According to HSE06-D3(BJ)//r2SCAN+rVV10, the reaction HfCl4 → HfCl3* + Cl* on amorphous SiO2 with 4.1 Si-CH3 groups/nm² (simulation cell cross-section 1.45 nm²) (remark: not checked against measurements; may include the release of crowding strain; one patch of a glass that a learned potential made; the slab may have a lower form) has a reaction energy to the adsorbed products, relative to the separated reactants of -1.53 eV.
At the r2SCAN+rVV10//rev-vdW-DF2 level, CH3C(C)C(C)CH3* → CH3C(C)CCH3* + C* on Ru(0001) (remark: not checked against measurements) shows a ΔE_rxn (species adsorbed separately) of 0.19 eV.